First-principles data

Q: What does rev-vdW-DF2 give for CCHC(C)CH(C)O/Ru(101̄1) (remark: this method missed its lab check)?
A: The E_f [CH₄(g)/H₂O(g)/H₂(g) reference] is 6.12 eV.